Computed values

DFT (r2SCAN) run on ScCoC₂ (scandium cobalt carbide) in No. 38 finished: mass density = 5.096 g/cc, mean nearest-neighbour distance = 1.776 Å, lattice parameter a = 3.249 Å, b-axis length = 4.423 Å, c-axis length = 5.801 Å, Co-site bond length averaged over the 4 nearest neighbours = 1.908 Å
DFT (r2SCAN) run on Sn₂Pb₂S₃Se in No. 47 finished: mass density = 6.519 g/cc, mean nearest-neighbour distance = 2.955 Å, lattice parameter a = 4.204 Å, b-axis length = 5.958 Å, c-axis length = 8.410 Å, mean separation ⟨d⟩ between lead and its 6 closest neighbors = 2.975 Å
DFT (r2SCAN) run on Mg-Pt-Ga compound MgPt₂Ga in No. 123 finished: mass density = 13.47 g/cc, mean nearest-neighbour distance = 2.720 Å, lattice parameter a = 4.061 Å, c-axis length = 3.620 Å, Ga-site bond length averaged over the 12 nearest neighbours = 2.771 Å
DFT (r2SCAN) run on Zn5S3SeTe in R3m finished: mass density = 4.778 g/cc, mean nearest-neighbour distance = 2.379 Å, lattice parameter a = 3.955 Å, c-axis length = 48.47 Å, Zn-site bond length averaged over the 4 nearest neighbours = 2.426 Å
DFT (r2SCAN) run on W-Ir compound WIr₂ in No. 63 finished: mass density = 21.50 g/cc, mean nearest-neighbour distance = 2.700 Å, lattice parameter a = 8.307 Å, b-axis length = 4.847 Å, c-axis length = 4.361 Å, Ir-site bond length averaged over the 12 nearest neighbours = 2.742 Å
DFT (r2SCAN) run on ordered InAs₀.₂₅P₀.₇₅ in No. 8 finished: mass density = 4.928 g/cc, mean nearest-neighbour distance = 2.568 Å, lattice parameter a = 15.61 Å, b-axis length = 4.205 Å, c-axis length = 7.279 Å, lattice angle β of the conventional cell = 117.8 °
DFT (r2SCAN) run on ordered BaGa₀.₅Al₃.₅ in No. 115 finished: mass density = 3.771 g/cc, mean nearest-neighbour distance = 2.865 Å, lattice parameter a = 4.568 Å, c-axis length = 11.25 Å, Ga-site bond length averaged over the 4 nearest neighbours = 2.698 Å
DFT (r2SCAN) run on Cs2SrCdCl6 in Fm-3m, +1.6% biaxial strain in the (110) plane finished: mass density = 3.411 g/cc, mean nearest-neighbour distance = 2.888 Å, shortest Cs–X distance (X in the first shell) = 3.803 Å, longest Cs–X distance (X = first-shell neighbor) = 3.928 Å, lattice strain perpendicular to the (110) planes = -1.433 %
DFT (r2SCAN) run on Ti-Nb-Mo-Ga compound Ti₃NbMoGa₃ in No. 99 finished: mass density = 6.994 g/cc, mean nearest-neighbour distance = 2.713 Å, lattice parameter a = 3.819 Å, c-axis length = 8.817 Å, Ga-site bond length averaged over the 12 nearest neighbours = 2.850 Å
r²SCAN+D3(BJ) run on Y₂ZrN₂ (yttrium zirconium nitride) in No. 166 finished: mass density = 5.878 g/cc, mean nearest-neighbour distance = 2.347 Å, lattice parameter a = 3.383 Å, c-axis length = 25.40 Å, Y-site bond length averaged over the 3 nearest neighbours = 2.373 Å
DFT (r2SCAN) run on Sr₂AgAuPd₂Si₄ in No. 21 finished: mass density = 6.972 g/cc, mean nearest-neighbour distance = 2.641 Å, lattice parameter a = 6.192 Å, b-axis length = 10.01 Å, c-axis length = 6.187 Å, Pd-site bond length averaged over the 4 nearest neighbours = 2.546 Å
DFT (r2SCAN) run on Cs₄RbAgO₂Te in No. 123 finished: mass density = 4.276 g/cc, mean nearest-neighbour distance = 2.751 Å, lattice parameter a = 5.976 Å, c-axis length = 9.619 Å, mean separation ⟨d⟩ between cesium and its 2 closest neighbors = 2.998 Å, mean separation ⟨d⟩ between rubidium and its 2 closest neighbors = 2.793 Å